Calculated properties

Compound & Space group & Case & Theory & Remark & Result \\
\hline
trigonal ordered Ga$_{0.5}$Al$_{0.5}$As & P3m1 & V$_{\mathrm{Al}}^{×}$ (site 2 of 3), 48-atom supercell, referenced to the pure elements & PBEsol+D3(BJ) & doubtful: it includes the strain energy of another functional's geometry & formation energy 3.90 eV \\
Bi$_{5}$SbSe$_{3}$Te$_{6}$ & - & Se$_{\mathrm{Te}}^{×}$ (site 4 of 6) in a sheet, periodic cell with 30 atoms & HISS+SOC & doubtful & electron affinity 5.35 eV \\
La2O7ScTa & Imma & Sn_Sc defect, on 1 of 4 sublattice sites & DD-r2SCANH & - & calculated gap between filled and empty levels 0.000 eV; net spin moment of the cell 1 μB; largest spin moment on one atom 0.133 μB \\
cubic CrCaNaH$_{6}$ & F$\bar{4}$3m & V$_{\mathrm{Ca}}^{×}$, 36-atom supercell, referenced to the pure elements & SevenNet-l3i5 (machine-learned potential) & - & formation energy 3.26 eV \\
WMoSiGe3 & Cm & (010) surface, 9.8 Å film & PBEsol & - & density of states within about 0.2 eV of the Fermi level 0.555 states/eV per atom \\
AgP2VS6 & - & neutral P-on-S antisite (site 2 of 3) in a sheet, 20-atom cell & PBEsol & not the ground state & density of states within about 0.4 eV of the Fermi level 0.340 states/eV per atom; spin polarisation near the Fermi level 10.65 %; net spin moment of the cell 2.729 μB; largest spin moment on one atom 1.432 μB \\
orthorhombic MoZrHfSi$_{2}$ & Cmmm & - & PBEsol & - & density of states within about 0.4 eV of the Fermi level 0.384 states/eV per atom; shear modulus (Hill average) 117.6 GPa; Young's modulus (Hill average) 289.7 GPa; highest zone-centre vibration of the computed cell 461.5 cm⁻¹; energy of mixing from Hf2MoSi2 and Zr2MoSi2 in the P4/mbm structure 0.142 meV/atom; Poisson's ratio (Hill average) 0.232 \\
Li2In4Bi2SeS3 & C2 & - & HSE06 & - & energy of mixing from LiIn2BiSe2 and LiIn2BiS2 in the I-4m2 structure 0.413 meV/atom \\
monoclinic LaRb$_{2}$CsF$_{6}$ & C2/m & (010)-oriented surface, 10.5 Å thick & HSEsol & - & calculated smallest direct gap 6.761 eV \\
Nb4GaGe & P4/mcc & (101) surface, 4.0 Å film & PBEsol & - & surface energy 2.17 J/m2 \\
Mn2B & Fddd & (010) surface, 7.1 Å film & LDA & doubtful: the cells may be in different spin or electronic states, so their differences needn't come from the stated change & density of states within about 0.2 eV of the Fermi level 1.015 states/eV per atom \\
tetragonal Sn$_{3}$Ge$_{2}$Si & I$\bar{4}$m2 & (100)-oriented surface, film thickness: 6.5 Å, termination: H & HSEsol & - & ionization energy 4.97 eV \\
orthorhombic Al$_{5}$CuNi$_{6}$ & Immm & Fe$_{\mathrm{Ni}}$ (next to 6 Al, 2 Cu and 6 Ni), 8.33% Fe substitution & HSE06 & doubtful: the cell isn't fully relaxed & density of states within about 0.4 eV of the Fermi level 0.272 states/eV per atom; spin polarisation near the Fermi level -12.46 %; net spin moment of the cell 5.469 μB; largest spin moment on one atom 2.603 μB \\
orthorhombic AlCoNb & Pnma & (100)-oriented surface, 12.1 Å thick & MACE-MPA-0 (machine-learned potential) & - & surface energy 2.22 J/m2 \\
tetragonal Y$_{2}$CaO$_{2}$ & I4/mmm & (100)-oriented surface, 5.8 Å thick & PBEsol & - & work function 2.54 eV \\
tetragonal Zn$_{2}$CaSrCl$_{8}$ & I$\bar{4}$ & - & SevenNet-0 (machine-learned potential) & - & transverse speed of sound in a polycrystal 2.020 km/s; elastic Debye temperature 229.6 K \\
orthorhombic Zn$_{2}$MgS$_{3}$ & Cmc2$_{1}$ & - & PBEsol & - & volume 20.3 Å³/atom \\
4H-carborundum & - & B$_{\mathrm{C}}$ (site 2 of 2), substituted fraction x = 1/16 & rSCAN & doubtful & substitution energy 2.39 eV \\
α-Cr$_{2}$Ti & - & Y$_{\mathrm{Ti}}$, substituted fraction x = 1/8 & r2SCAN+rVV10 & - & density of states within about 0.4 eV of the Fermi level 0.727 states/eV per atom \\
1T-titanium(IV) selenide & P$\bar{3}$m1 & - & rev-vdW-DF2 & - & density of states within about 0.4 eV of the Fermi level 0.372 states/eV per atom \\
tetragonal RuNiLaBaO$_{6}$ & I$\bar{4}$ & (100)-oriented surface, 5.5 Å thick & HSE06 & doubtful: the run may have ended in a false, metastable or unconverged electronic or spin state & net magnetic moment 0.30 μB/atom \\
tetragonal Zn$_{4}$Pt$_{4}$Sr$_{3}$ & I$\bar{4}$2m & V$_{\mathrm{Zn}}^{×}$, periodic cell with 33 atoms & PBEsol & - & mean outward shift of the defect site's first shell of neighbours -0.442 Å; largest shift of a host atom 1.035 Å \\
orthorhombic Cu$_{2}$K$_{4}$AsSb & Amm2 & - & HSE06 & - & calculated band gap 1.73 eV \\
orthorhombic thallous bromide (TlBr) & Cmcm & V$_{\mathrm{Br}}^{×}$, periodic cell with 24 atoms & MGGAC & - & net spin moment of the cell 0.997 μB; largest spin moment on one atom 0.104 μB \\